DFT results

Crystal, Space group, System, Functional, Calculated band gap E_g [eV], expt.
Na2AuCoO4, Pm, -1% biaxial strain in the (100) plane, HSE06, 3.56, -
W2HfS5Te, Cm, -, HSE06+D3, 0.78, -
Mo2Cr3C2, C2/m, +1.2% uniaxial strain along [100], HSE06, 0.00, -
C22H24S4, P-1, -, DD-r²SCANH, 3.79, -
ZrCu4Al8, I4/mmm, -, PBEsol+SOC, 0.00, -
In2Ge5, R-3m, -, LAK, 0.00, -
RePtS3Se, P3m1, on the lattice of TaPtS3Se, rVV10, 0.00, -
W4Se5O3, Cm, -, HSEsol, 1.12, -
CaCo5, P6/mmm, +3.6% shear strain between [11-20] and [1-100], PBEsol+DMFT, 0.00, -
KScC2O6, R-3, -, MN15, 8.00, -
HfO, P-62m, "-3% uniaxial strain along [11-20], other dimensions held", HSE12s+SOC, 0.45, -
LaAlO3, P21/m, -, HSE06, 5.91, "LaAlO3 (perovskite, R-3c): band gap 5.6 eV"
KLiTlAs, R3m, on the lattice of KLiTlSb, HSE06, 0.85, -
Fe5Pt3, P4/mmm, -, GGA-PBEsol, 0.00, -
MoIrCo, P21/m, -, r²SCAN+rVV10, 0.00, -
Hg2SnSiP4, Aem2, -, rVV10, 0.00, -
Ni2CoGe, F-43m, -, MGGAC, 0.00, -
CuZrP2, P4/nmm, at 3 GPa, WC, 0.00, -
In3AlNAs3, P3m1, -1.2% biaxial strain in the (0001) plane, HSE06, 0.00, -
Ge3Si8C, P3m1, -, v2-sregTM, 0.00, -
Ca2HfO4, I4/mmm, -, HSE06, 5.11, -
K2FeSe2, Ibam, -, r²SCANh, 1.84, -
LiSn2Cl5, P1, +2% biaxial strain in the (001) plane, LDA, 2.32, -
ScTiCo2, P4/mmm, -, r²SCAN+SOC, 0.00, -